DFT results

compound & space group & case & functional & remark & Fermi velocity averaged over the Fermi surface [×10⁵ m/s] \\
\hline
SrBi3 & Pm-3m & r2SCAN structure & LAK & without dispersion, so weakly bound layers or chains may lie too far apart & 11.5 \\
Hf5NiSb3 & P63/mcm, No. 193 & after r2SCAN structural relaxation & r2SCAN meta-GGA & - & 3.98 \\
Hf2Be17 & R-3m, No. 166 & after r2SCAN structural relaxation & HSE06 hybrid DFT & - & 7.44 \\
Pd5ZnSe & P4/mmm, No. 123 & after r2SCAN structural relaxation & r2SCAN meta-GGA & - & 5.15 \\
La10Si8O3 & P6/mmm, No. 191 & after r2SCAN structural relaxation & r2SCAN meta-GGA & - & 2.90 \\
Pd3Bi2S2 & C2/m, No. 12 & structure relaxed with r2SCAN, axes chosen so that a > b > c & LAK & - & 6.53 \\
La6Ge3I5 & C2/m & r2SCAN structure, axes b < c < a & HSE06 hybrid DFT & without dispersion, so weakly bound layers or chains may lie too far apart & 5.13 \\
Nb2OsB2 & P4/mnc & r2SCAN structure & r2SCAN + spin-orbit coupling & - & 2.92 \\
La3Pt2 & R-3, No. 148 & after r2SCAN structural relaxation & LAK & - & 2.58 \\
Sc4Rh7Ge6 & Im-3m & r2SCAN structure & DFT (PBEsol) & - & 3.42 \\
Lu5Ge3 & P63/mcm, No. 193 & after r2SCAN structural relaxation & r2SCAN meta-GGA & - & 3.19 \\
CaCdGe & P-62m, No. 189 & after r2SCAN structural relaxation & DFT (PBEsol) & - & 4.60 \\
YAu3 & Pmmn & r2SCAN structure, axes a < c < b & LAK & - & 7.55 \\
LiYCu2P2 & P-3m1, No. 164 & after r2SCAN structural relaxation & HSE06 hybrid DFT & its Fermi surface is small, so slight doping could change this greatly & 5.97 \\
orthorhombic TaNi3 & - & r²SCAN geometry, a < c < b setting & DFT (PBEsol) & - & 3.39 \\
Mo6SbS8 & R-3, No. 148 & after r2SCAN structural relaxation & r2SCAN + spin-orbit coupling & - & 1.95 \\